DFT results

formula & system & theory & remark & ¹⁷O NMR quadrupolar coupling parameter C_Q [MHz] \\
\hline
amorphous InGaZnO4 & O atom (bonded to 1 In, 2 Ga and 1 Zn; 3.63 Å from the defect) at interstitial H (charge -1; as a hydroxyl; nearest metals Zn at 2.4 Å, Ga at 2.7 Å, In at 2.8 Å, In at 2.9 Å and Zn at 3.3 Å) & LAK on r²SCAN geometries & such values missed their lab check; a learned potential made the glass; metals trap two of the electrons, and in HSE06 such forms are almost never as stable as charge +1; includes a lasting rearrangement of the glass & 2.31 \\